Computed values

With PBEsol, we obtain for rhombohedral ordered W0.75Mo0.25 [No. 166] a density of states within about 0.4 eV of the Fermi level of 0.526 states/eV per atom and a highest zone-centre vibration of the computed cell of 232.2 cm⁻¹.

Calculations on monoclinic ordered Sr0.5Ca1.5Pt2Ga [No. 5] with r2SCAN+SOC yield a density of states within about 0.4 eV of the Fermi level of 0.399 states/eV per atom and an energy of mixing from Ca2Pt2Ga and Sr2Pt2Ga in the Immm structure of 8.731 meV/atom.

Calculations on monoclinic FeAgNaBr4 [No. 10] with PBEsol+SOC yield a density of states within about 0.4 eV of the Fermi level of 0.470 states/eV per atom, a largest spin moment on one atom of 3.484 μB and a largest orbital moment on one atom, in size of 0.144 μB.

With WC, we obtain for monoclinic InPdHf4 [No. 10] a density of states within about 0.4 eV of the Fermi level of 0.787 states/eV per atom.

Calculations on Nb4Rh4SbP3 [P-43m] with HSE06 yield a density of states within about 0.4 eV of the Fermi level of 0.675 states/eV per atom.

Calculations on tetragonal TaBaO3 [No. 123] with PBEsol yield a density of states within about 0.4 eV of the Fermi level of 0.229 states/eV per atom.

With PBEsol, we obtain for Ca2Co4Si2GeSb [Amm2] a density of states within about 0.4 eV of the Fermi level of 0.605 states/eV per atom, a shear modulus (Hill average) of 65.92 GPa, a Young's modulus (Hill average) of 164.6 GPa, a highest zone-centre vibration of the computed cell of 401.6 cm⁻¹, an energy of mixing from CaCo2SiGe and CaCo2SiSb in the I4mm structure of 9.275 meV/atom and a Poisson's ratio (Hill average) of 0.248.

Calculations on rhombohedral In5Ga2As3Bi4 [No. 160] with optB86b-vdW yield a density of states within about 0.4 eV of the Fermi level of 0.146 states/eV per atom.